Formula  Case  Theory  Remark  ΔBE(Ru 3d5/2) vs. the substrate peak [eV]
pristine RuAl(110)  surface Ru atom (bonded to H, 6 Al and 4 Ru, and to C of the adsorbate; 0.1 Å above the adsorbate-free surface's top heavy atom; one of 2 alike) beside reacted InMe3 (split into CH3In (on Al and Ru) and 2 × CH3 (on Al and Ru)), adsorbed at a surface density of 1.00 × 10¹⁴ per cm²  PBEsol ΔSCF on r²SCAN+rVV10 geometries  its lab check passed, but had no case like this; other products may be lower  0.12